Relaxed structures from a DFT study of these cases:
- a regular Si-Si bond with added O near the interface of SiO2 on Si0.5Ge0.5(001) strained to Si
- a regular Si-Si bond near the interface of SiO2 on Si0.5Ge0.5(001) strained to Si

They can include metastable forms and reference structures, such as a clean host or a free molecule. Learned potentials proposed many of the starting structures, and made any amorphous part.

A periodic cell (Ge44H6O70Si89), relaxed in r2SCAN:
209
Lattice="10.8886 0 0 0 10.8886 0 0.5626 0.159 30.5215" pbc="T T T"
O 2.857 8.189 0.134
O 8.37 2.694 0.25
Si 4.399 4.162 0.622
Si 1.687 7.109 0.582
Si 3.936 9.346 0.619
Si 1.32 1.272 0.689
Si 7.281 1.56 0.757
Si 9.434 3.811 0.844
Si 7.499 7.378 0.762
Si 9.145 9.126 0.754
Si 2.799 5.419 1.86
Ge 5.617 8.261 1.944
Si 2.815 0.032 1.992
Ge 5.722 2.826 2.05
Si 8.305 5.528 2.004
Ge 0.141 8.258 1.974
Si 8.28 10.849 2.119
Ge 0.1 2.658 2.165
Ge 4.195 6.801 3.304
Ge 4.213 1.427 3.366
Si 1.524 4.116 3.39
Ge 9.702 6.828 3.44
Si 1.485 9.607 3.427
Si 7.011 4.198 3.478
Si 6.872 9.589 3.487
Ge 9.614 1.307 3.557
Si 2.877 8.235 4.735
Si 2.879 2.809 4.793
Ge 5.547 5.48 4.837
Si 8.295 8.234 4.807
Ge 5.532 0.051 4.878
Si 8.323 2.81 4.856
Ge 0.17 5.437 4.856
Ge 0.135 10.862 4.937
Ge 1.544 1.432 6.24
Ge 6.966 1.444 6.249
Si 4.177 4.14 6.241
Ge 1.555 6.896 6.199
Ge 6.958 6.871 6.242
Si 4.156 9.555 6.233
Si 9.66 4.111 6.266
Si 9.587 9.549 6.28
Ge 5.585 2.827 7.644
Si 2.861 5.52 7.625
Si 8.298 5.457 7.628
Ge 11.027 8.25 7.635
Si 2.838 10.9 7.641
Ge 0.157 2.798 7.687
Ge 5.571 8.266 7.672
Si 8.263 10.916 7.677
Ge 4.198 1.409 9.008
Si 1.532 4.21 9.027
Ge 9.631 6.859 9.016
Ge 9.639 1.383 9.084
Si 6.972 4.143 9.06
Ge 4.181 6.873 9.101
Si 1.502 9.583 9.07
Si 6.92 9.607 9.12
Si 2.933 2.895 10.344
Ge 11.024 5.518 10.446
Si 8.314 8.234 10.44
Si 8.284 2.786 10.461
Ge 5.61 5.483 10.486
Si 2.808 8.26 10.512
Ge 5.476 10.926 10.53
Ge 11.046 10.904 10.522
Ge 1.596 1.583 11.724
Si 9.593 4.209 11.795
Ge 6.923 1.419 11.895
Si 4.24 4.124 11.876
Ge 6.962 6.907 11.903
Si 9.654 9.492 11.887
Ge 1.515 6.842 11.953
Si 4.021 9.653 11.978
Ge 11.065 2.944 13.102
Si 8.254 10.815 13.182
Si 2.77 0.311 13.341
Si 2.916 5.43 13.287
Si 8.266 5.428 13.286
Ge 5.519 8.318 13.255
Ge 5.591 2.825 13.376
Ge 10.926 8.116 13.398
Ge 9.781 1.304 14.289
Si 1.602 4.085 14.677
Ge 4.285 6.825 14.675
Si 6.947 9.534 14.693
Si 7.063 4.086 14.763
Ge 9.569 6.66 14.813
Si 0.948 0.245 14.878
Ge 4.268 1.447 14.86
Si 0.928 9.01 15.422
Si 8.53 2.567 15.895
Si 8.174 8.109 16.108
Si 3.026 2.952 16.247
Ge 11.16 5.354 16.177
Ge 5.799 5.606 16.174
Si 2.869 8.03 16.168
Ge 5.689 10.87 16.214
O 1.178 0.939 16.35
O 10.938 9.177 16.827
Si 10.144 3.509 17.267
Si 7.545 1.037 17.365
Si 4.242 4.478 17.442
Si 4.046 9.589 17.417
Si 9.466 9.366 17.498
Si 0.847 1.862 17.639
Si 1.894 6.459 17.588
O 2.324 2.555 17.737
O 8.74 10.832 17.737
Ge 6.926 7.047 17.832
O 3.088 5.455 18.122
H 3.132 10.541 18.108
O 5.121 3.723 18.594
H 9.665 3.817 18.624
O 7.059 1.863 18.696
O 0.416 0.983 18.938
O 1.098 7.111 18.853
Si 5.377 8.482 18.935
O 9.739 8.72 18.982
Si 6.443 3.207 19.367
O 7.597 4.344 19.455
O 9.647 6.165 19.576
Si 10.605 7.483 19.607
Si 8.041 5.89 19.693
O 6.035 9.737 19.79
O 4.725 7.475 20.063
Si 11.022 1.065 20.534
O 9.434 1.053 20.94
O 5.968 2.883 20.86
O 0.804 2.438 21.045
O 11.031 7.951 21.097
O 0.77 10.602 21.189
O 4.682 0.654 21.343
O 7.726 6.264 21.254
Si 5.713 10.301 21.282
O 3.36 2.909 21.453
Si 4.784 2.224 21.733
Si 4.561 7.586 21.675
O 1.625 4.854 21.854
Si 10.985 9.331 21.947
O 7.112 10.828 21.871
Si 1.857 3.232 21.977
O 3.028 7.204 22.02
Si 8.673 0.209 22.115
O 5.008 9.089 22.109
O 9.425 9.671 22.233
O 5.494 6.546 22.475
Si 7.006 6.037 22.692
Si 2.316 5.976 22.803
O 7.02 4.475 23.135
O 5.246 2.455 23.27
O 0.861 9.102 23.348
O 8.79 1.004 23.513
O 1.587 2.687 23.475
O 3.462 5.165 23.606
O 1.301 6.574 23.906
O 7.66 6.913 23.889
Si 6.226 3.439 24.107
H 1.993 3.124 24.229
Si 0.665 7.951 24.467
O 9.997 7.681 24.701
Si 8.149 1.19 24.979
O 7.229 2.521 24.975
Si 3.941 5.091 25.137
O 5.353 4.317 25.151
Si 8.572 7.171 25.202
O 7.273 10.761 25.388
O 2.769 4.211 25.833
O 4.093 6.564 25.776
O 1.322 8.426 25.851
O 9.379 1.426 26.003
O 8.723 5.77 26.018
O 7.978 8.326 26.184
O 5.469 8.834 26.18
H 2.739 10.496 26.23
Si 6.922 9.539 26.404
O 0.796 2.687 26.665
Si 4.584 7.654 26.875
Si 2.125 9.351 26.91
Si 10.195 2.222 27.139
Si 2.07 3.563 27.131
O 9.388 3.59 27.498
Si 8.999 5.169 27.496
O 3.291 8.382 27.531
O 3.161 2.613 27.847
O 5.327 4.165 27.914
O 6.945 10.181 27.903
O 5.46 6.84 27.979
O 1.114 9.914 28.049
O 1.666 4.765 28.124
O 5.429 1.466 28.241
O 10.226 6.028 28.156
O 10.39 1.17 28.362
O 7.646 5.349 28.359
Si 4.613 2.832 28.519
Si 6.056 5.46 28.588
Si 6.195 0.239 28.983
Si 0.607 5.551 29.053
Si 11.059 10.751 29.065
O 9.938 9.757 29.696
O 1.413 6.757 29.773
O 5.123 10.227 29.806
H 7.762 7.306 29.853
O 7.274 0.922 29.97
O 4.465 3.138 30.106
O 10.906 4.513 30.131
H 2.431 2.355 30.219
O 5.756 5.413 30.189
O 1.01 0.333 30.361

A periodic cell (Ge44H6O70Si89), relaxed in r2SCAN:
209
Lattice="10.8886 0 0 0 10.8886 0 0.5626 0.159 30.5215" pbc="T T T"
O 2.876 8.157 0.135
O 8.391 2.665 0.256
Si 4.412 4.144 0.629
Si 1.704 7.083 0.587
Si 3.95 9.318 0.624
Si 1.327 1.243 0.705
Si 7.296 1.537 0.764
Si 9.455 3.782 0.849
Si 7.513 7.347 0.763
Si 9.153 9.099 0.75
Si 2.813 5.393 1.867
Ge 5.633 8.229 1.945
Ge 5.735 2.799 2.049
Si 8.323 5.496 2.003
Ge 0.154 8.23 1.967
Si 2.825 10.881 1.996
Si 8.294 10.819 2.12
Ge 0.118 2.633 2.18
Ge 4.217 6.765 3.307
Ge 4.23 1.391 3.359
Si 1.546 4.085 3.398
Ge 9.726 6.794 3.433
Si 1.508 9.557 3.427
Si 7.032 4.16 3.477
Si 6.892 9.554 3.487
Ge 9.633 1.265 3.564
Si 2.892 8.181 4.743
Si 2.904 2.77 4.791
Ge 5.57 5.438 4.834
Si 8.321 8.196 4.799
Si 8.336 2.768 4.859
Ge 0.186 5.4 4.856
Ge 0.167 10.814 4.929
Ge 5.546 10.903 4.872
Ge 1.565 1.39 6.229
Si 4.209 4.091 6.24
Ge 1.584 6.825 6.216
Ge 6.988 6.828 6.227
Si 4.17 9.517 6.221
Ge 6.977 1.4 6.251
Si 9.678 4.073 6.263
Si 9.635 9.492 6.271
Si 2.887 5.435 7.643
Si 8.315 5.415 7.628
Ge 0.165 8.176 7.648
Ge 5.594 8.222 7.637
Si 2.856 10.861 7.632
Si 8.318 10.878 7.639
Ge 0.178 2.755 7.671
Ge 5.601 2.782 7.661
Ge 4.197 1.367 9.02
Ge 9.665 6.774 9.039
Si 6.986 9.555 9.04
Ge 9.65 1.365 9.072
Si 1.565 4.101 9.057
Si 6.996 4.104 9.07
Ge 4.219 6.82 9.066
Si 1.526 9.538 9.052
Si 2.905 2.766 10.446
Si 8.317 8.177 10.405
Ge 5.603 10.907 10.423
Si 8.323 2.772 10.486
Ge 5.616 5.431 10.483
Ge 11.051 5.398 10.465
Si 2.871 8.223 10.46
Ge 11.04 10.857 10.48
Ge 1.574 1.385 11.847
Si 9.611 9.496 11.824
Si 4.235 9.586 11.822
Ge 6.933 1.413 11.885
Si 4.232 4.088 11.881
Si 9.678 4.089 11.9
Ge 1.549 6.799 11.863
Ge 7.022 6.822 11.883
Ge 5.594 8.245 13.215
Ge 10.98 8.156 13.232
Si 8.228 10.807 13.188
Si 2.966 10.943 13.25
Ge 11.072 2.737 13.275
Si 2.911 5.423 13.273
Si 8.362 5.444 13.318
Ge 5.587 2.815 13.381
Si 1.601 9.492 14.448
Ge 9.601 1.253 14.519
Ge 4.272 6.853 14.648
Si 1.585 4.09 14.673
Si 6.911 9.545 14.689
Ge 4.191 1.439 14.84
Si 7.038 4.152 14.769
Ge 9.648 6.829 14.796
Si 11.167 10.845 15.711
Si 8.38 2.646 16.002
Si 2.799 8.191 15.966
Ge 11.109 5.396 16.106
Ge 5.792 5.681 16.149
Si 8.211 8.228 16.133
Ge 5.605 10.888 16.181
Si 3.009 3.022 16.253
O 1.159 1.125 16.418
O 10.693 9.981 17.007
Si 10.066 3.625 17.283
Si 7.28 1.158 17.443
Si 4.176 4.644 17.406
Si 1.766 6.639 17.4
Si 3.98 9.597 17.374
Si 9.255 9.608 17.635
Si 0.823 2.053 17.723
O 2.311 2.72 17.776
Ge 6.923 7.119 17.805
O 3.019 5.708 17.933
O 8.365 10.933 17.995
H 3.067 10.554 18.063
H 9.611 4 18.629
O 6.702 2.012 18.708
O 4.949 4.032 18.706
O 0.982 7.305 18.672
Si 5.326 8.514 18.908
O 0.383 1.171 19.009
O 9.626 8.816 19.013
Si 6.252 3.396 19.413
O 7.507 4.428 19.463
O 9.613 6.25 19.564
Si 10.548 7.585 19.558
Si 8.003 5.965 19.694
O 5.93 9.805 19.748
O 4.732 7.493 20.056
Si 10.957 1.162 20.596
O 5.816 3.07 20.917
O 9.364 1.095 20.954
O 11.056 8.031 21.03
O 0.679 2.53 21.177
O 0.729 10.689 21.205
O 4.665 0.735 21.338
O 7.718 6.315 21.267
Si 5.657 10.355 21.254
O 3.247 2.9 21.58
Si 4.551 7.625 21.666
Si 4.711 2.289 21.79
O 7.072 10.828 21.846
O 1.583 4.917 21.906
Si 10.968 9.383 21.923
O 3.022 7.232 22.013
Si 8.625 0.215 22.113
Si 1.762 3.296 22.09
O 4.95 9.145 22.081
O 9.398 9.685 22.205
O 5.494 6.613 22.492
Si 6.999 6.078 22.704
Si 2.317 6.027 22.831
O 7.002 4.514 23.148
O 5.229 2.479 23.315
O 0.842 9.141 23.321
O 8.745 0.989 23.522
O 1.464 2.806 23.599
O 3.466 5.201 23.62
O 1.332 6.642 23.948
O 7.671 6.94 23.9
Si 6.223 3.472 24.127
H 1.924 3.218 24.337
Si 0.669 8.018 24.471
O 10.007 7.724 24.715
Si 8.128 1.2 24.993
O 7.233 2.55 24.985
O 5.356 4.354 25.174
Si 3.933 5.106 25.154
Si 8.585 7.196 25.211
O 7.24 10.782 25.412
O 2.768 4.2 25.834
O 4.062 6.572 25.809
O 1.33 8.533 25.836
O 9.37 1.426 26.004
O 8.748 5.794 26.021
O 7.981 8.344 26.192
O 5.465 8.829 26.197
H 2.791 10.553 26.296
Si 6.914 9.545 26.417
O 0.797 2.672 26.678
Si 4.572 7.66 26.9
Si 2.143 9.401 26.932
Si 10.188 2.22 27.143
Si 2.071 3.55 27.136
O 9.388 3.594 27.491
Si 9.004 5.175 27.497
O 3.282 8.399 27.548
O 3.165 2.603 27.851
O 5.325 4.157 27.921
O 6.947 10.171 27.919
O 5.445 6.837 28.001
O 1.669 4.759 28.119
O 1.124 9.943 28.07
O 10.226 6.02 28.181
O 5.432 1.457 28.252
O 7.641 5.353 28.344
O 10.369 1.169 28.371
Si 4.615 2.823 28.525
Si 6.053 5.454 28.594
Si 6.197 0.229 28.996
Si 0.614 5.532 29.062
Si 11.044 10.756 29.079
O 9.933 9.739 29.692
O 1.427 6.734 29.78
O 5.127 10.213 29.814
H 7.775 7.276 29.854
O 7.281 0.907 29.978
O 4.467 3.126 30.112
O 10.929 4.481 30.135
H 2.455 2.306 30.227
O 5.77 5.395 30.197
O 0.97 0.334 30.391
